Formula  Symmetry  System  Theory  Energy gap Eg of the band structure used, at the HSE06+SOC level [eV]
Ag2BeSiTe4  I-42m  temperature: 900, bands: hse06, carriers: holes, doping: 19  r2SCAN's bands fitted to HSE06's (with spin-orbit coupling)  0.66